- monoclinic Pt2Co5 (C2/m): HSE06 hybrid DFT calculated band-gap energy 0.0 eV
- tetragonal GaZn2Hf5 (I4/mmm): r2SCAN meta-GGA calculated band-gap energy 0.0 eV
- CoPt2Al4 (R-3m): LDA (VWN) calculated band-gap energy 0.0 eV
- CdZn2Se2Te (P3m1), (11-20) surface, 4.2 Å film: HSE06 hybrid DFT calculated band-gap energy 3.1 eV
- InAu3Sn3 (R-3), (10-11) surface, 13.1 Å film: r2SCAN+SOC calculated band-gap energy 0.0 eV
- Ba6PtNi (P-31c), (10-10) surface, 13.2 Å film: HSE06 hybrid DFT calculated band-gap energy 0.0 eV
- hexagonal SnZr4C2Se (P-6m2), (11-20) slab, film thickness 8.5 Å: HSE03 calculated band-gap energy 0.0 eV
- monoclinic ordered AlP0.4As0.6 (C2), (100) slab, film thickness 17.7 Å: r2SCAN meta-GGA calculated band-gap energy 0.6 eV
- CoPt2 (I41/amd), (001) surface, 5.7 Å film: DFT (PBEsol) calculated band-gap energy 0.0 eV
- monoclinic GaLa3Si (P2_1/m): HSEsol+SOC calculated band-gap energy 0.0 eV
- monoclinic InCuPd4 (C2/m): DFT (PBEsol) calculated band-gap energy 0.0 eV
- cubic SrBa2SeO6 (Fm-3m): HSE06 hybrid DFT calculated band-gap energy 4.8 eV
- tetragonal AuRhSr2N (P4/mmm): PBEsol+DMFT calculated band-gap energy 0.0 eV
- LaYZn4Ga4 (Cmmm): AM05 calculated band-gap energy 0.0 eV
- orthorhombic ZnHgBeTe3 (Imm2), (010) slab, film thickness 6.4 Å: sX-LDA calculated band-gap energy 1.5 eV
- monoclinic SnY4SbSe2 (P2/m): DFT-LDA calculated band-gap energy 0.0 eV
- orthorhombic Cd2Li2RbCsTe4 (C222): PBEsol+D3 calculated band-gap energy 1.5 eV
- orthorhombic CoB (Cmcm): HISS calculated band-gap energy 0.0 eV; vs experimental value: CoB (Pnma): band gap 0 eV (a metal, no gap)
- orthorhombic CoTeO3 (Pnma): r2SCAN+rVV10 (remark: not the ground state) calculated band-gap energy 1.4 eV
- tetragonal AlFe2Ti3 (P4/mmm), (101) slab, film thickness 5.6 Å: DFT (PBEsol) calculated band-gap energy 0.0 eV
- orthorhombic PtFeTi2N (Cmmm): DFT (PBEsol) (remark: doubtful: it relaxed to a cell whose proportions differ from the given one's by over 8%) calculated band-gap energy 0.0 eV
- cubic AlCuIrHf (F-43m), (110) slab, film thickness 4.4 Å: DFT (PBEsol) calculated band-gap energy 0.0 eV
- tetragonal Zn4Pd5Sc (P4/mmm), (101) slab, film thickness 9.3 Å: HISS calculated band-gap energy 0.0 eV
- monoclinic Ag5Pt7 (P2/m), (100) slab, film thickness 11.9 Å: r2SCAN meta-GGA calculated band-gap energy 0.0 eV